Computed values

Q: What does LDA give for PdPt [Imma, orthorhombic]?
A: The energy relative to the R-3m ordering is 4.575 meV per atom.